First-principles data

Within r2SCAN+rVV10, CrTiO3 (P-1, No. 2) is found to have a magnetic energy difference ΔE = E_other − E_FM (lowest-energy other order) of -49 meV per magnetic atom.